{"formula": "calcium titanium lead oxide CaTiPb2O6", "sg": "P4mm", "case": "(001) in-plane biaxial strain of +0.75%", "xc": "r2SCAN", "strain normal to the (001) plane [%]": -1.976}
{"formula": "Bi2OS2", "sg": "P4/nmm", "case": "(001) in-plane biaxial strain of -2.25%", "xc": "HSE06+D3", "strain normal to the (001) plane [%]": 2.019}
{"formula": "HgAl2Po4", "sg": "I-4", "case": "(001) in-plane biaxial strain of +1%", "xc": "HSE06", "strain normal to the (001) plane [%]": -1.168}
{"formula": "SbGaO2Se", "sg": "P4mm", "case": "(001) in-plane biaxial strain of +1.5%", "xc": "HSE06", "strain normal to the (001) plane [%]": -1.169}